When SiH$_3$SiHSiH$_3$ on the Si-terminated tetragonal WSi$_2$(112) surface at an initial W coverage of 18.5 atoms/nm² (simulation cell of 1.24 nm² in the surface plane) is calculated with rev-vdW-DF2 (remark: an adsorbate has partly split; an adsorbed state may be short-lived; the layer is metastable), the net Bader charge on the adsorbate is -1.19 e, the work function change on adsorption is 0.25 eV and the highest harmonic wavenumber of the adsorbate is 2124 cm-1.
We ran rev-vdW-DF2 on Ru(hfac)2(CO)2 adsorbed on Ru(0001) precovered with 13.2 Al per nm² (1.59 nm² cell, hfac: hexafluoroacetylacetonate) (remark: the surface itself rearranges; an adsorbed state may be short-lived; the search may have missed a lower arrangement of the layer) and found that its net Bader charge on the adsorbate is -3.71 e, its work function change on adsorption is 0.56 eV and its highest harmonic wavenumber of the adsorbate is 3158 cm-1.
We ran rev-vdW-DF2 on IrCl adsorbed on Ir(111) precovered with 3.9 N per nm² (1.03 nm² cell) and found that its net Bader charge on the adsorbate is 0.18 e, its work function change on adsorption is 0.06 eV and its highest harmonic wavenumber of the adsorbate is 387 cm-1.
We ran rev-vdW-DF2 on RuO$_4$/Al-terminated RuAl(100) with an H precoverage of 16.7 nm⁻² (simulation cell of 1.07 nm² in the surface plane) (remark: the surface itself rearranges; the layer rearranges into a higher form than its reference, and a lower one may exist) and found that its net Bader charge on the adsorbate is -5.17 e, its work function change on adsorption is -0.29 eV and its highest harmonic wavenumber of the adsorbate is 566 cm-1.
When CH$_3$* on Mo(110) at an EtCp precoverage of 2.3 nm⁻² (simulation cell of 1.75 nm² in the surface plane) is calculated with rev-vdW-DF2, the net Bader charge on the adsorbate is -0.54 e, the work function change on adsorption is 0.00 eV and the highest harmonic wavenumber of the adsorbate is 2848 cm-1.
We ran r2SCAN+rVV10 on GaMe3 adsorbed on bare amorphous Al2O3 (intact molecule, surface coverage 0.90 nm^-2) (remark: partly dissociated, with a bond stretched by over 18%; one small patch, and a learned potential made the glass; at best metastable, as a reacted form is lower in r2SCAN+rVV10) and found that its net Bader charge on the adsorbate is -0.07 e and its vacuum level shift on adsorption is -0.69 eV.
We ran rev-vdW-DF2 on F* on Al-terminated Al$_3$Ta(110) with I preadsorbed at a coverage of 2.9 nm⁻² (simulation cell of 1.4 nm² in the surface plane) and found that its net Bader charge on the adsorbate is -0.98 e, its work function change on adsorption is 0.05 eV and its highest harmonic wavenumber of the adsorbate is 367 cm-1.
We ran rev-vdW-DF2 on CH$_3$CO adsorbed on O-precovered Rh(111) with 11.9 O atoms per nm² (simulation cell of 1.01 nm² in the surface plane) and found that its net Bader charge on the adsorbate is 0.11 e, its work function change on adsorption is -0.61 eV and its highest harmonic wavenumber of the adsorbate is 3054 cm-1.
We ran rev-vdW-DF2 on MoI4 adsorbed on Si-terminated tetragonal MoSi2(112) precovered with 6.5 CH3 per nm² (1.24 nm² cell) (remark: the surface itself rearranges; the layer has a lower arrangement that the search missed; may include a further rebuilding of the surface) and found that its net Bader charge on the adsorbate is -0.12 e, its work function change on adsorption is 0.55 eV and its highest harmonic wavenumber of the adsorbate is 252 cm-1.
When SiH$_3$SiHSiH$_3$ on the PF$_3$-modified Mo$_3$Si(110) slab (silicon termination, initial PF$_3$ surface density 3.7 per nm²) (simulation cell of 1.35 nm² in the surface plane) is calculated with rev-vdW-DF2 (remark: the layer rearranges into a higher form than its reference, and a lower one may exist), the net Bader charge on the adsorbate is 0.02 e, the work function change on adsorption is -0.43 eV and the highest harmonic wavenumber of the adsorbate is 2191 cm-1.
We ran r2SCAN+rVV10 on octafluorocyclobutane adsorbed on Ge(100)-(2×1), with one H on each dimer atom (intact molecule, surface coverage 0.78 nm^-2) and found that its net Bader charge on the adsorbate is -0.06 e and its vacuum level shift on adsorption is 0.01 eV.
We ran rev-vdW-DF2 on CCC adsorbed on Al-terminated D023-ZrAl$_3$(110) and found that its net Bader charge on the adsorbate is -2.90 e, its work function change on adsorption (one adsorbate per 1.47 nm²) is 0.15 eV and its highest harmonic wavenumber of the adsorbate is 1718 cm-1.